| formula | symmetry | theory | result |
|---|---|---|---|
| C₃H₁₁ClNOP | P-1, no. 2 | r2SCAN+rVV10 | C 2p orbital occupancy per atom 3.4; centroid of the occupied C 2p PDOS (E_VBM = 0) -4.23 eV; H 1s orbital occupancy per atom 0.6; centroid of the occupied H 1s PDOS (E_VBM = 0) -5.09 eV; P 3p orbital occupancy per atom 1.8; centroid of the occupied P 3p PDOS (E_VBM = 0) -4.50 eV |
| Na3Ca2MoO6 | C2/m | r2SCAN+U | Mo 4d orbital occupancy per atom 3.5; centroid of the occupied Mo 4d PDOS (E_VBM = 0) -4.62 eV; O 2p orbital occupancy per atom 5.2; centroid of the occupied O 2p PDOS (E_VBM = 0) -3.07 eV |